Computed values

ZrMn$_4$Ge$_6$ (space group No. 42) | r2SCAN meta-GGA | N(E$_F$): 0.56 per eV per atom
Sc$_5$Rh (space group No. 12) | r2SCAN meta-GGA | N(E$_F$): 0.76 per eV per atom
Ta$_3$Mo$_2$Rh (space group No. 65) | r2SCAN meta-GGA | N(E$_F$): 0.38 per eV per atom
CaRh (space group No. 63) | r2SCAN meta-GGA | N(E$_F$): 0.47 per eV per atom